First-principles data

Q: What does PBE0-D3(BJ) on r2SCAN+rVV10 geometries give for the reaction Al-N + H2 → Al-H + H-N of one molecule with one Al-N bond in amorphous phase of Al₃O₃N (cleavage of one 2.04 Å bond chosen for a low-lying transition state, between an attacked Al bonded to 1 O and 3 N and a leaving N bonded to 4 Al at 107°, 110° and 112° to the cleaved bond) (remark: barely checked against measurements; a learned potential made the glass; other bonds change too; probably about 0.2 eV too low, to judge by coupled cluster on molecules; the search is unsure in glasses with a metal)?
A: The barrier height ΔE‡ relative to the infinitely separated molecule and glass is 1.14 eV and the activation energy relative to the molecule's lowest-energy state next to the bond is 0.58 eV.

Task: estimate the BEEF-vdW on rev-vdW-DF2 geometries result for an ordered monolayer of the amine C4H11N (R-NH2 → RNH2*, R = butyl) on pristine (111) facet of Rh (areal density 4.6 nm⁻², 2-molecule supercell) (remark: this kind of calculation missed its lab check; such changes were mostly too negative).
Answer: change in work function after coating (Δφ) -3.02 eV

Task: estimate the ωB97X-D3(BJ) result for the transition state of the gas-phase reaction HfCpCl3 + Si(OH)(OSiH3)3 → Hf(OH)Cl3 + Si(OSiH3)3(cyclo[CHCHCHCHCH]) (singlet path; second reactant: a molecular model of a lone silanol; surface modeled: silica) (remark: another of the model's groups binds in the highest saddle, which may lie too low).
Answer: imaginary frequency magnitude 129 cm^-1, Hf–O distance for the extra bond between the two reactants 2.28 Å, MBO of the extra Hf–O bond between the two reactants 0.33, C–Si distance for the extra bond between the two reactants 2.66 Å, MBO of the extra C–Si bond between the two reactants 0.21 and net charge of the first reactant fragment from Hirshfeld population analysis -0.10 e

Task: estimate the HSE06 result for ZrO₂ (polar orthorhombic, No. 29) doped with Ge and Sn on 3.12% and 3.12% of the cation sites respectively (fully relaxed Zr₃₀GeSnO₆₄ supercell, one special quasi-random structure) (remark: not checked against measurements).
Answer: theoretical band-gap energy (counting any defect levels) 5.43 eV